* BaAlBO4 in F-43m: HSE06 magnetic moment per atom 0.00 μB/atom
* YScCo2Ge4 in P21/m: r²SCAN magnetic moment per atom 0.00 μB/atom
* YBi2O4Br in P4/mmm: PBE magnetic moment per atom 0.00 μB/atom
* Si4C12ClF15 in P3: r2SCAN+rVV10 magnetic moment per atom 0.00 μB/atom
* ZrCo2B2 in I4/mmm: r²SCAN magnetic moment per atom 0.00 μB/atom
* RbBrO3 in R3m: r2SCAN+rVV10 magnetic moment per atom 0.00 μB/atom
* Bi2CoFeO6 in P4mm: r2SCAN+U magnetic moment per atom 0.10 μB/atom
* N2S3ClF in P2_1: r2SCAN+D4 magnetic moment per atom 0.00 μB/atom
* MgAl2P2 (magnesium aluminum phosphide) in R-3m: r²SCAN magnetic moment per atom 0.00 μB/atom
* TcO(SO4) in Cmc2_1: r²SCAN magnetic moment per atom 0.00 μB/atom
* LiLaSiO4 in P2_1/c: r²SCAN magnetic moment per atom 0.00 μB/atom
* Rb2Ti2O5 (rubidium titanium oxide) in R32: r²SCAN magnetic moment per atom 0.00 μB/atom